Simulation summary

Q: What does TASK give for an O vacancy near the interface of amorphous SiO2 on amorphous InGaZnO4 (model 2) (0.5 Å into the amorphous InGaZnO4 from interface 1, at a site bonded to 1 In + 1 Si + 1 Zn) (remark: one site in one model; the glass itself may hold the carrier; includes a wider rearrangement of the stack; not converged with the cell's size; a lower structure may be missing; the same calculation in HSE06 missed its lab check)?
A: The (+2/0) charge transition level above the a-InGaZnO<sub>4</sub> VBM is 1.97 eV.